Calculated properties

lithium manganese fluoride Li2MnF6 (P321) by r2SCAN+U => D_calc 3.30 g cm⁻³, E_hull (compound itself excluded from the hull) -81 meV per atom
Mn2Ba2Sb2O (P6_3/mmc) by r2SCAN+rVV10 => D_calc 5.64 g cm⁻³, E_hull (compound itself excluded from the hull) -40 meV per atom, atomisation energy per atom 4.23 eV per atom
NaCl-type MgTe by r2SCAN+rVV10 => D_calc 4.85 g cm⁻³, atomisation energy per atom 3.15 eV per atom [experiment: MgTe (phase not stated): cohesive energy = 132 kcal/mol (four-coordinate structure); MgTe (wurtzite, P63mc): density = 3.85 g/cm³]
ZrScCN (R3m) by DFT (r2SCAN) => D_calc 5.45 g cm⁻³, atomisation energy per atom 7.01 eV per atom, DOS at the Fermi level 0.077 per eV per atom
K-Mg-Ga compound K3MgGa8 (I-4m2) by DFT (PBEsol) => D_calc 3.88 g cm⁻³, DOS at the Fermi level 0.33 per eV per atom
Tl5Se2I (I4/mcm) by r2SCAN+rVV10 => D_calc 8.54 g cm⁻³, E_hull (compound itself excluded from the hull) -10 meV per atom, atomisation energy per atom 2.84 eV per atom
HgICl (I2_12_12_1) by r2SCAN+rVV10 => D_calc 5.87 g cm⁻³, atomisation energy per atom 1.72 eV per atom
SbI (Pnma) by vdW-DF-cx => D_calc 5.50 g cm⁻³
WO3 (Cmcm) by r2SCAN+D4 => D_calc 7.71 g cm⁻³, E_hull (compound itself excluded from the hull) 78 meV per atom [experiment: WO3 (P21/c): density = 7.27 g/cm³ (X-ray density)]
Rb3TbF6 (P21/c) by DFT (r2SCAN) => D_calc 4.20 g cm⁻³, E_hull (compound itself excluded from the hull) 18 meV per atom
CuTiTe2 (P3m1) by DFT (r2SCAN) => D_calc 6.21 g cm⁻³, E_hull (compound itself excluded from the hull) 155 meV per atom, atomisation energy per atom 3.74 eV per atom, DOS at the Fermi level 0.17 per eV per atom
Sb2SiS3F4 (C2) by r2SCAN+rVV10 => D_calc 2.96 g cm⁻³, E_hull (compound itself excluded from the hull) 63 meV per atom, atomisation energy per atom 4.12 eV per atom